formula & space group & case & theory & remark & result & lab value \\
\hline
amorphous Si3N4 with 4.3 NH2 and 4.3 NH per nm², carrying the product of N-H* + Ru(C6H6)(chd) → N-Ru(C6H6)(chd·H)* & - & H2 adsorbed, slab cell with a surface area of 1.16 nm² & optB88-vdW//r2SCAN+rVV10 & not checked against measurements; one patch of a glass that a learned potential made; the precursor's own reaction is doubtful; the slab has a lower form & molecular adsorption energy (negative if bound) -0.17 eV & - \\
SF4 adsorbed on bare Rh(111) & - & coverage 1.01 per nm², intact & r2SCAN+rVV10 & this method missed its lab check & adsorption energy (negative if bound) -1.48 eV & - \\
In-Ga-Zn oxide (amorphous, 2:1:2 metal atomic ratio) & - & In atom (bonded to 5 O; to 4 O without the defect; 2.84 Å from the defect) at interstitial H (charge -1; as a hydroxyl; nearest metals Zn at 2.6 Å, In at 2.7 Å, In at 2.7 Å, In at 2.8 Å and Zn at 3.0 Å) & HSE06 on r2SCAN geometries & such values missed their lab check, which had only other elements; a learned potential made the glass; metals trap two of the electrons, and in HSE06 such forms are almost never as stable as charge +1; includes a lasting rearrangement of the glass & quadrupole coupling C_Q of ¹¹⁵In 139 MHz & - \\
In-Ga-Zn oxide (amorphous, 2:1:1 metal atomic ratio) & - & O atom (neighbours In at 2.08 Å (which has 5 O), In at 2.13 Å (6 O), In at 2.16 Å (5 O); 2.86 Å from the defect) at an O vacancy (charge 0; the missing O was bonded to 2 In and 2 Zn; nearest metals Zn at 1.6 Å, Zn at 1.9 Å, In at 2.1 Å, In at 2.5 Å and Ga at 3.4 Å) & LAK ΔSCF on r2SCAN geometries & not checked against measurements; a learned potential made the glass & core-level O 1s binding-energy shift (relative to its element's mean in the defect-free film) -0.18 eV & - \\
CoCp2 adsorbed on Co(0001) & - & - & RPBE//rev-vdW-DF2 & the same calculation in rev-vdW-DF2 missed its lab check & adsorption energy (negative if bound) -0.13 eV; formation energy (against Co(s), CH4(g) and H2(g)) 13.45 eV & - \\
In-Ga-Zn oxide (amorphous, 1:3:6 metal atomic ratio) & - & Zn atom (bonded to 4 O; 2.41 Å from the defect) at interstitial H (charge +1; as a hydroxyl; nearest metals Zn at 2.2 Å, Zn at 2.4 Å, Zn at 2.4 Å, Ga at 2.6 Å and Zn at 2.8 Å) & DFT (r2SCAN) & such values missed their lab check; a learned potential made the glass; includes a lasting rearrangement of the glass & quadrupole coupling C_Q of ⁶⁷Zn 14.9 MHz; field-gradient asymmetry η 0.83 & - \\
unmodified HfO2(001) in the monoclinic phase & - & ordered monolayer of the phosphonic acid C10H6F17O3P (R-PO(OH)2 → RPO3H* + H*, R = 1H,1H,2H,2H-perfluorodecyl, H* on a surface anion), 3.79 molecules/nm², 1 per cell & BEEF-vdW on rev-vdW-DF2 geometries & not checked against measurements; includes a rearrangement of the surface & reaction energy per molecule (from the uncoated surface and the gas, negative if favourable) -3.53 eV & - \\
the aqueous equilibrium [AuCl(H2O)] ⇌ [AuCl(OH)]⁻ + H⁺ & - & - & r2SCAN-D4/SMD//B3LYP-D4 with no outer waters and a literature proton hydration energy & the same calculation in ωB97M-V/SMD missed its lab check; the method's mean absolute error on like measurements is 4.0 log units & pKa at 25 °C 5.2 & - \\
bare TiN(100) & - & reaction RuO4 → RuO3* + O* at a full inhibitor layer of N,N-dimethylaniline (bound by PhNMe2 → C8H10N* + ½ H2; 2.2 per nm²), 1.78 nm² cell & rev-vdW-DF2//r2SCAN+rVV10 & not checked against measurements; its electronic state is in doubt & reaction energy (from the separated reactants to the adsorbed products) -4.65 eV & - \\
3C-silicon carbide & #216 & complex of a substitutional B impurity at the C site and a substitutional P impurity at the Si site, ground-state structure at each charge state q & DD-r2SCAN & not checked against measurements & lowest principal value of the elastic dipole (positive if it expands the crystal) (charge +1, Fermi level at the valence band top) -2.7 eV; middle principal value of the elastic dipole (positive if it expands the crystal) (charge +1, Fermi level at the valence band top) 5.9 eV; highest principal value of the elastic dipole (positive if it expands the crystal) (charge +1, Fermi level at the valence band top) 6.8 eV & - \\
thermal ALD of iridium films on the Ir(111) substrate from the amidinate [Ir(Me-amd)(CO)2] with consecutive O3 and H2 steps & - & doses: 10 Pa for 2 s then 100 Pa for 10 s then 100 Pa for 10 s, with 5 s purges, Me-amd: N,N'-dimethylacetamidinate & a mean-field microkinetic model on rev-vdW-DF2 (worse than guessing on published processes) & this model missed its lab check; the model has no sink for the precursor's carbon, so any that stays limits growth; by-products leave only because the model's crowding weakens their binding; unlimited, CVD-like growth from an endless supply of gas, with solid C favoured & net Ir growth per cycle (400 °C) 170 atoms/nm² & - \\
InGaZnO4 in the amorphous phase & - & O atom (bonded to 2 Ga and 1 Zn; 2.32 Å from the defect) at an O vacancy holding one H (charge -1; as H on metal; the missing O was bonded to 3 In and 1 Ga; nearest metals In at 1.6 Å, In at 1.8 Å, In at 2.2 Å, Zn at 3.5 Å and Ga at 3.6 Å) & DFT (r2SCAN) & such values missed their lab check; a learned potential made the glass; metals trap two of the electrons, and in HSE06 such forms are almost never as stable as charge +1 & quadrupole coupling C_Q of ¹⁷O 5.63 MHz; field-gradient asymmetry η 0.27 & - \\
uncovered Cu(111) compared with a SiOCH surrogate, methylated amorphous SiO2 carrying 2.8 Si-bound CH3 and 1.4 OH per nm² & - & initial uptake of tricarbonyl(1,3-cyclohexadiene)ruthenium with no inhibitor, gas-phase precursor at a pressure of 10 Pa & transition-state theory on r2SCAN+rVV10 (no better than guessing on published processes) & this method missed its lab check on sticking probabilities; first steps on ideal surfaces, not a film's selectivity; one patch of a glass that a learned potential made; the limits are for a further step that takes 1 s or no time; the slab may have a lower form; this approach missed its lab check on selectivity & lower limit of log10 of the uptake rate on Cu(111) over that on SiOCH (150 °C) 14.6; lower limit of log10 of the uptake rate on Cu(111) over that on SiOCH (250 °C) 12.8; lower limit of log10 of the uptake rate on Cu(111) over that on SiOCH (350 °C) 9.5; upper limit of log10 of the uptake rate on Cu(111) over that on SiOCH (150 °C) 15.6; upper limit of log10 of the uptake rate on Cu(111) over that on SiOCH (250 °C) 14.8; upper limit of log10 of the uptake rate on Cu(111) over that on SiOCH (350 °C) 13.5 & - \\
gaseous GaMe(NH2)2 & - & name: diamido(methyl)gallium & ωB97M-V//ωB97X-D3(BJ) & the ion is at best metastable & Ga 4p share of the extra electron's orbital in the relaxed anion 32 %; Ga 4s share of the extra electron's orbital in the relaxed anion 17 %; N 2p share of the extra electron's orbital in the relaxed anion 14 %; H 1s share of the extra electron's orbital in the relaxed anion 6 %; share of the extra electron's orbital in the relaxed anion that lies outside the free atoms' occupied shells 24 %; root-mean-square radius of the extra electron's orbital in the relaxed anion 2.8 Å & - \\
a parallel bilayer of SnS2 on ZrS2 sliding from AbC AbC to AbC BcA stacking & - & sites lettered from the bottom, anions in capitals, strained to a common lattice & r2SCAN+rVV10 & not checked against measurements & sliding barrier (out of AbC AbC stacking) 20.99 meV per unit cell; sliding barrier per area (out of AbC AbC stacking) 1.804 meV/Å²; sliding barrier (out of AbC BcA stacking) 7.86 meV per unit cell; peak interlayer shear stress (out of AbC AbC stacking) 381 MPa & - \\
amorphous Ga-Zn oxide (Ga:Zn = 1:2) & - & Zn atom (bonded to 4 O; 3.96 Å from the defect) at interstitial H (charge -1; as H on metal; nearest metals Zn at 1.6 Å, Zn at 1.8 Å, Zn at 2.8 Å, Zn at 3.2 Å and Ga at 3.3 Å) & HSE06 on r2SCAN geometries & such values missed their lab check; a learned potential made the glass; usually not the lowest form at this charge; includes a lasting rearrangement of the glass & quadrupole coupling C_Q of ⁶⁷Zn 15.9 MHz & - \\
wurtzite aluminum nitride & - & substitutional As impurity at the N site, charge +3, spin 1/2, about C1 symmetry, nucleus: As with 1 N at 1.97 Å and 4 Al at 2.28 to 2.53 Å, part of the defect and with the most spin & r2SCAN on HSE06 geometries & - & quadrupole coupling eQVzz/h of ⁷⁵As -365 MHz; net spin on the atom (in its Voronoi cell) 0.482 electrons & - \\
free-standing GeO2(101) thin film (rutile, P42/mnm, 6 cation layers) & - & cell: 2×1, cell area: 46 Å², H2O uptake: 5 per face per cell & r2SCAN+rVV10 & not checked against measurements & mean bond length in cation layer 1 (counted from the surface, mean of both faces) 1.884 Å; mean bond length in cation layer 2 (counted from the surface, mean of both faces) 1.887 Å; mean bond length in cation layer 3 (counted from the surface, mean of both faces) 1.887 Å & - \\
Se at the Sn site of monolayer SnSe in its puckered, phosphorene-type phase (free-standing) & - & - & rev-vdW-DF2 & the same atoms are lower as another defect; its spin or shape changed in this method; such values missed their lab check & transition level above valence band (+2/0) -0.14 eV; transition level below conduction band (+2/0) 1.15 eV; transition level relative to the vacuum level (+2/0) -4.67 eV & - \\
NH3 adsorbed on Ru(0001) precovered with 1.3 chd per nm² & - & 1.59 nm² cell, chd: 1,3-cyclohexadiene & RPBE//rev-vdW-DF2 & the same calculation in rev-vdW-DF2 missed its lab check on clean surfaces; the search may have missed a lower arrangement of the layer & adsorption energy (negative if bound) -0.46 eV & - \\
w-Al0.583Ga0.417N with a 180° domain wall on (10-10) & - & IDB* zigzag wall, one random alloy configuration, 216-site supercell & LDA on r2SCAN+rVV10 geometries & not checked against measurements & wall energy 304 mJ/m²; mean barrier for the wall to move one step, held flat 552 mJ/m² & - \\
zinc-blende boron phosphide & - & substitutional Co impurity at the B site, defect charge +1, spin moment 1 μ_B, phonon-electron scattering not included & PBEsol (partly with r2SCAN force constants) + T-matrix and Boltzmann transport & the same calculation in r2SCAN missed its lab check on dopants that give free carriers; leaves out scattering by the defect's spin or reorientation; rough, as its spin state depends on the k-points & threshold defect concentration (lowering the lattice thermal conductivity at 300 K by 10%) 6.3e+17 cm⁻³; threshold defect concentration (lowering the lattice thermal conductivity at 300 K by 50%) 1.2e+19 cm⁻³ & - \\
H-covered Si(001)-2×1 with rebonded SB steps & - & reaction AsH3(g) + H* → AsH2* + H2(g) (exchange with a surface group; the two bonds swap partners) at a surface Si atom that is rebonded to a step, 4.73 nm² cell & ωB97M-V//r2SCAN+rVV10 with a CCSD(T) cluster correction & not checked against measurements & adsorption energy before reaction (negative if bound) -0.31 eV; reaction energy (from the separated reactants to the separated products) -0.38 eV; reaction energy (from the separated reactants to the adsorbed products, before desorption) -0.44 eV; desorption energy of the gaseous product 0.07 eV & - \\
α-germanium & - & substitutional Co, ground-state structure at each charge state q & hybrid DFT (HSE06) & - & transition level above valence band (0/-1) 0.10 eV; pressure coefficient of the transition level's height above the valence band (0/-1) 6 meV/GPa; pressure coefficient of the transition level's depth below the conduction band (0/-1) 45 meV/GPa & Ge (Fd-3m): defect level above the valence band = 0.25 eV (for Co, 300 K, acceptor) \\
ZnO (space group P63mc) doped with 1.2×10²¹ cm⁻³ Mg (2.78% of the Zn sublattice) & - & periodic charge-neutral doping, pristine r2SCAN lattice constants, SOC not included & LAK on r2SCAN geometries & not checked against measurements & calculated band gap of the undoped host 1.465 eV; calculated gap between the doped cell's filled and empty bands (at the sampled k-points) 1.527 eV & - \\
isolated H atom on suspended pristine monolayer h-BN & - & in its as-landed position & r2SCAN+rVV10 & within the noise & harmonic wavenumber of the guest with the sheet held still (highest mode) 171 cm-1; harmonic wavenumber of the guest with the sheet held still (2nd highest mode, negative if imaginary) -119 cm-1 & - \\
CH4* → CH3* + H* step on the Si-terminated PtSi(011) slab (axes b < a < c) & - & - & optB88-vdW//rev-vdW-DF2 & the same calculation in rev-vdW-DF2 missed its lab check & activation barrier from the adsorbed reactant 1.36 eV; energy of the transition state relative to the gas-phase reactant 1.18 eV & - \\
gas-phase electron-impact dissociative ionization e + HfCl3(NCO) → HfCl2(NCO)⁺ + Cl + 2e & - & - & r2SCAN-D4//ωB97X-D3(BJ) & not checked against measurements & thermochemical threshold energy at 0 K 12.84 eV & - \\
bare bixbyite In2O3(111) & - & reaction Hf(NMe2)4 → Hf(NMe2)3* + NMe2* (dissociative adsorption), lateral cell area of 1.78 nm² & r2SCAN+rVV10 & - & zero-point correction to the adsorption energy before reaction 0.00 eV & - \\
B31 nickel monosilicide & - & substitutional Nb impurity at the Ni site & DFT-PBEsol & not checked against measurements & relaxation volume 11.6 Å³; slope of the formation energy with tensile biaxial strain in the (001) plane -98 meV/%; slope of the formation energy with tensile strain under uniaxial stress along [100] -63 meV/% & - \\
pristine Cu(111) & - & methoxo(methyl)bis(methylcyclopentadienyl)hafnium adsorbed on a full inhibitor layer of acetic acid (bound by AcOH → C2H3O2* + ½ H2; 6.7 per nm²), less one molecule per cell,, slab cell with a surface area of 1.48 nm² & r2SCAN+rVV10 & the inhibitors move aside, over an unknown barrier & shortest distance from the molecule's H to an inhibitor's O 2.41 Å; height of the precursor's Hf above the undisturbed layer's top heavy atom 3.6 Å; net Bader charge of the adsorbed molecule 0.01 e & - \\
gaseous SiF3(Me-amd) & - & name: (N,N'-dimethylacetamidinato)trifluorosilane & B2GP-PLYP-D3(BJ)//ωB97X-D3(BJ) & not checked against measurements; the ion is at best metastable & anion vertical detachment energy 1.29 eV & - \\